First-principles data

α-quartz SiO2(10-10) with 7.6 vicinal silanols per nm², reaction O-H* + Si2Cl6 → O-Si(SiCl3)Cl2* + HCl (first ligand exchange; SiCl3 = trichlorosilyl), 1.31 nm² cell by RPBE//r2SCAN+rVV10 (remark: not checked against measurements) -> reactant adsorption energy (negative if bound) 0.54 eV, reaction energy from separated reactants to separated products 0.75 eV, reaction energy from separated reactants to separated products at the most favorable site found 0.66 eV, ΔE (separated reactants → adsorbed products, before desorption) 1.26 eV, gaseous product desorption energy -0.51 eV